Computed values

| formula | space group | theory | result |
|---|---|---|---|
| NiGaTe | R-3m, #166 | r2SCAN+rVV10 | Drude plasma frequency 4.72 eV; Fermi velocity vF (rms) 6.68 ×10⁵ m/s; product of resistivity and mean free path 15.0 ×10⁻¹⁶ Ω m²; ħω_p,min 3.44 eV; maximum Drude plasma frequency 5.24 eV; resistivity–mean free path product along the best axis 12.2 ×10⁻¹⁶ Ω m² |
| TaRuPtCu | F-43m, #216 | r2SCAN | Drude plasma frequency 2.76 eV; Fermi velocity vF (rms) 5.80 ×10⁵ m/s; product of resistivity and mean free path 40.2 ×10⁻¹⁶ Ω m² |
| ScMg3In4 | I4/mmm, #139 | r2SCAN | Drude plasma frequency 5.55 eV; Fermi velocity vF (rms) 8.24 ×10⁵ m/s; product of resistivity and mean free path 14.0 ×10⁻¹⁶ Ω m²; ħω_p,min 5.04 eV; maximum Drude plasma frequency 5.79 eV; resistivity–mean free path product along the best axis 13.2 ×10⁻¹⁶ Ω m² |
| HfNbFe2 | Fm-3m, #225 | r2SCAN | Drude plasma frequency 3.81 eV; Fermi velocity vF (rms) 3.61 ×10⁵ m/s; product of resistivity and mean free path 12.9 ×10⁻¹⁶ Ω m² |
| HfNi2Pt | Cmcm | r2SCAN | Drude plasma frequency 2.40 eV; Fermi velocity vF (rms) 3.32 ×10⁵ m/s; product of resistivity and mean free path 38.3 ×10⁻¹⁶ Ω m²; ħω_p,min 2.05 eV; maximum Drude plasma frequency 2.82 eV; resistivity–mean free path product along the best axis 22.1 ×10⁻¹⁶ Ω m² |
| NbFe2Pd6 | C2/m | r2SCAN | Drude plasma frequency 4.10 eV; Fermi velocity vF (rms) 3.82 ×10⁵ m/s; product of resistivity and mean free path 12.4 ×10⁻¹⁶ Ω m²; ħω_p,min 3.46 eV; maximum Drude plasma frequency 4.71 eV; resistivity–mean free path product along the best axis 10.3 ×10⁻¹⁶ Ω m² |
| Zr10Ga3Sb3 | P-62m, #189 | r2SCAN | Drude plasma frequency 2.41 eV; Fermi velocity vF (rms) 3.25 ×10⁵ m/s; product of resistivity and mean free path 29.3 ×10⁻¹⁶ Ω m²; ħω_p,min 2.12 eV; maximum Drude plasma frequency 2.89 eV; resistivity–mean free path product along the best axis 22.1 ×10⁻¹⁶ Ω m² |
| Mg3AgAu | Pm-3m, #221 | r2SCAN | Drude plasma frequency 6.73 eV; Fermi velocity vF (rms) 10.3 ×10⁵ m/s; product of resistivity and mean free path 11.6 ×10⁻¹⁶ Ω m² |